PBEsol predicts that Sn<sub>2</sub>GePb (P3m1, no. 156) has a D(E) averaged from about 0.4 eV below to about 0.4 eV above E<sub>F</sub> of 0.206 states/eV per atom.

PBE+D3 gives the (100) surface of BaHCl (P4/nmm) (4.4 Å film) an IP of 5.65 eV.

rSCAN predicts that the (11-20) surface of BeZnO<sub>2</sub> (P3m1, no. 156) (4.5-Å-thick slab) has a calculated direct gap E<sub>g</sub>,dir of 3.123 eV.

PBE gives a neutral Al vacancy in RuAl2 (Fddd) (24-atom cell, Ru-rich) (remark: doubtful: it includes the strain energy of another functional's geometry) a defect formation enthalpy ΔH<sub>f</sub> of 2.13 eV.

PBE predicts that Sc3InAlN5 (I4mm) has a directional harmonic mean hole mass ⟨1/m<sub>h</sub>*⟩⁻¹ of 0.349 m₀.

PBEsol predicts that neutral interstitial O (O<sub>i</sub>) in GeSiN<sub>2</sub>O (Cm, no. 8) (calculated in a cell of 30 atoms) has a max. displacement of host atoms of 0.513 Å.

RPBE predicts that a neutral As vacancy (V<sub>As</sub>) (next to 1 Al and 3 In) in ordered In<sub>0.6</sub>Al<sub>0.4</sub>As<sub>0.4</sub>Sb<sub>0.6</sub> (Cm, no. 8) (calculated in a cell of 30 atoms) has a calculated gap between the highest occupied and lowest unoccupied levels of 0.000 eV.

Experimentally, Co (Fm-3m) has a mean surface energy of 1.95 J/m² (solid-vapour, near melting point). r²SCAN+rVV10 predicts that the (1 1 1) surface of Co (cobalt metal) (Fd-3m, no. 227) (13.2-Å-thick slab) (remark: doubtful: it includes the strain energy of another functional's geometry) has a γ<sub>surf</sub> of 3.01 J m⁻².